formula & case & functional & remark & result \\
\hline
oxygen vacancy with an added nitrogen atom near the interface of orthorhombic HfO$_2$(100) deposited on amorphous SiO$_2$ & 0.3 Å into the orthorhombic HfO2 from interface 1 & HSE06 & one site in one model & total spin moment in charge state -1 0.00 Bohr magnetons; nearest-neighbour distance of the N atom (N–Si), q = -1 1.624 Å; Q(N) from IAO analysis, charge state -1 -1.02 e \\
a-InZnO (In:Zn = 5:1) & In atom (bonded to 6 O; to 5 O without the defect; 3.78 Å from the defect) at an O vacancy (charge 0; the missing O was bonded to 3 In; nearest metals In at 1.5 Å, In at 1.9 Å, In at 2.7 Å, In at 2.8 Å and Zn at 2.9 Å) & r2SCAN & such values missed their lab check, which had only other elements; a learned potential made the glass & ¹¹⁵In NQCC (C_Q) 110 MHz; quadrupolar asymmetry parameter η$_Q$ 0.66 \\